First-principles data

At the r2SCAN+D3(BJ) level, Ti3PtS8 [No. 166] ((0001)-plane biaxial strain: +1.5%) shows a volume of 19.9 Å³ per atom. According to rev-vdW-DF2, GeSe2 [No. 205] has a volume of 25.2 Å³ per atom.